With GGA-PBEsol, we obtain for monoclinic LiCaC2N (Cm) a volume of 12.6 Å³/atom.